Calculated properties

Q: What does DFT-r2SCAN give for Ba12Ag6Ga (space group Im-3)?
A: The electron population outside the atomic regions per formula unit is 0.83.